First-principles data

rev-vdW-DF2 predicts that trigonal ordered W0.5Mo0.5S0.5Te1.5 (P3m1, No. 156) (+1% equibiaxial strain in (0001)) has a lattice constant a of 3.475 angstrom, a c lattice constant of 13.55 angstrom, a density ρ of 8.141 g cm⁻³, an average nearest-neighbor distance of 2.643 angstrom, a minimum first-shell distance around Mo of 2.469 angstrom and a largest Mo–ligand distance in the first coordination shell of 2.740 angstrom.
GGA-PBE gives orthorhombic TiVO4 (Cmmm, No. 65) (-3% strain applied along the [010] axis) a lattice constant a of 6.493 angstrom, a cell length b of 6.380 angstrom, a c lattice constant of 2.945 angstrom, a density ρ of 4.432 g cm⁻³, an average nearest-neighbor distance of 1.937 angstrom and a minimum first-shell distance around Ti of 1.960 angstrom.
Experimentally, unstrained ZnS (15R, R3m) has a = 3.82, c = 46.8 Å (hexagonal axes). Experimentally, unstrained ZnS (wurtzite 2H, P63mc) has a density of 4.09 g/cm³ (X-ray density). GGA-PBEsol predicts that 15R-ZnS (-3.6% strain applied along the [11-20] axis) has a lattice constant a of 3.795 angstrom, a c lattice constant of 46.79 angstrom, a density ρ of 4.271 g cm⁻³, an average nearest-neighbor distance of 2.305 angstrom, a minimum first-shell distance around S of 2.304 angstrom and a largest S–ligand distance in the first coordination shell of 2.319 angstrom.
GGA-PBE predicts that monoclinic ordered Cd0.625Hg0.375Te (Cm, No. 8) has a lattice constant a of 30.64 angstrom, a cell length b of 4.687 angstrom, a c lattice constant of 8.094 angstrom, a density ρ of 6.265 g cm⁻³, an average nearest-neighbor distance of 2.860 angstrom and a lattice angle β of the conventional cell of 94.95 °.